According to PBE, Lu2Pt2Sn in P4/mbm has a ρ_calc of 13.37 g cm⁻³, an E_hull (compound itself excluded from the hull) of 28 meV atom⁻¹, a crystal binding energy relative to isolated atoms of 5.61 eV/atom and a N(EF) of 0.47 per eV per atom.

At the r²SCAN+U level, RbFe2V2O8 in P-1 shows a maximum local magnetic moment of 3.75 Bohr magnetons, a saturation magnetization of 0.00 T and an energy gain of the FM state over the most stable alternative spin configuration of -12 meV per magnetic atom.

According to r²SCAN, YNi2B3 in I4/mmm (remark: the magnetic order is undecided) has a maximum local magnetic moment of 0.14 Bohr magnetons, a saturation magnetization of 0.00 T, an absolute value of the spin polarization at EF of 0.0 % and an energy gain of the FM state over the most stable alternative spin configuration of 0.0 meV per magnetic atom.

According to r²SCAN+rVV10, RaPtI6 in F-43m has a volume of 41.7 Å^3/atom.

At the PBE level, LaTaSiO6 in P-1 (no spin) shows a formation energy per atom of -3.06 eV/atom.

According to HSE06, orthorhombic dicalcium germanide has a calculated Eg (direct) of 0.70 eV.

At the r²SCAN level, KMnGa2As in P4/mmm shows a magnetic moment per atom of 0.00 μ_B/atom.

According to r²SCAN, Cs3Mo2Br9 in R3m has a ρ_calc of 4.49 g cm⁻³, an E_hull (compound itself excluded from the hull) of 9 meV atom⁻¹ and a crystal binding energy relative to isolated atoms of 3.20 eV/atom.

At the r²SCAN level, Hf5Ti5Ni4Os6 in Pmm2 shows a formation energy per atom of -0.64 eV/atom.

At the r²SCAN+U level, FeTi2VO7 in P-1 shows a volume of 10.4 Å^3/atom.

According to r²SCAN+rVV10, Rb3CrI5Cl in Pm has a magnetic moment per atom of 0.00 μ_B/atom.

According to HSEsol, K2LiScP2 in P-4m2 has a magnetic moment per atom of 0.00 μ_B/atom.